* orthorhombic PbGe3 [#63]: GGA-PBE volume 28.4 Å³ per atom
* tetragonal EuCaBi [#139]: SevenNet-0 (machine-learned potential) shear modulus (Hill average) 9.09 GPa, Young's modulus (Hill average) 24.27 GPa, elastic constant C11 28.92 GPa, elastic constant C12 18.75 GPa, elastic constant C13 20.39 GPa, elastic constant C33 54.78 GPa
* AsSbSTe2 [R3m], at 4 GPa: GW (G0W0 from PBE) (remark: doubtful: the step to a band edge, which was taken from another method's bands, may not hold here) computed smallest direct gap 0.189 eV
* monoclinic PbS2O5 [#14], +1% biaxial strain in the (001) plane: GGA-PBEsol computed band gap 3.60 eV
* AgCuIn [Imma]: PW91 density of states within about 0.2 eV of the Fermi level 0.325 states/eV per atom
* 15R-zinc sulphide [#160], -2% biaxial strain in the (0001) plane: GGA-PBE electron effective mass 0.17 electron masses; vs experimental value: unstrained ZnS (hexagonal (C6v)): electron mass = 0.28 m_e (single crystal)
* orthorhombic ordered NbAs0.5P0.5 [#44], -0.8% biaxial strain in the (001) plane: WC (remark: doubtful) mean Fermi velocity 3.233 10⁵ m/s
* cubic PbTiO3 [Pm-3m]: GGA-PBEsol computed smallest direct gap 1.609 eV
* monoclinic ordered Si0.5Ge0.5 [#12], -1.5% biaxial strain in the (100) plane: GFN1-xTB (tight binding) volume 22.6 Å³ per atom
* Ga6InN7 [R-3m], on the lattice of Sc6InN7: GGA-PBEsol mean distance to the nearest neighbour 2.238 Å, mean distance from the Ga site to its 6 nearest neighbours 2.231 Å
* trigonal MgPbSe2 [#156]: LDA (remark: without LO-TO splitting) highest zone-center phonon 280 cm⁻¹
* Sn3GeS2Se6 [P-3m1]: PET-OMat-S+D3(BJ) (machine-learned potential) bulk modulus 29 GPa